clean Ge(001)-(2×1), reaction BH3(g) → BH2* + H* (dissociative adsorption) at neighbouring atoms of two dimers in one row (bare Ge and bare Ge), 2.56 nm² surface cell; r2SCAN+rVV10; d(B–Ge) at the TS (bond formed) 2.09 Å; d(H–Ge) at the TS (bond formed) 1.63 Å; TS bond length of the B–H bond that is cleaved 1.89 Å; lower bound on the imaginary frequency of the transition state 471 cm⁻¹